First-principles data

the reaction Ru(dmpd)2* → Ru(CH3C(CH)CHC(CH2)CH3)(dmpd)* + H* on Ru(0001) precovered with 7.5 NH per nm², 1.59 nm² cell, dmpd: 2,4-dimethylpentadienyl; harmonic transition-state theory on rev-vdW-DF2 (remark: this method missed its lab check on clean surfaces' barriers; the barrier may be too high, as the path starts above the reactants' lowest state; may be too fast, as any rise to the separated fragments isn't counted); log10 of the forward rate constant in s⁻¹ (200 °C) 8.8; log10 of the forward rate constant in s⁻¹ (300 °C) 9.5; log10 of the forward rate constant in s⁻¹ (400 °C) 10.0; log10 of the reaction probability per collision from the gas (300 °C, if the layer doesn't block it) -5.8
reaction Mo((CH3)3CN)2(N(CH3)2)2* → Mo((CH3)3CN)(N(CH3)2)2* + (CH3)3CN* on Mo(110) precovered with 1.1 (CH3)3CN per nm², simulation cell of 1.75 nm² in the surface plane; harmonic transition-state theory on RPBE//rev-vdW-DF2 (remark: an adsorbed state may be short-lived; only an estimate, as no saddle converged; may be too fast, as any rise to the separated fragments isn't counted; the reactant is unbound in this method, so this means little); log10 of the forward rate constant in s⁻¹ (200 °C) 7.4; log10 of the forward rate constant in s⁻¹ (300 °C) 8.5; log10 of the forward rate constant in s⁻¹ (400 °C) 9.2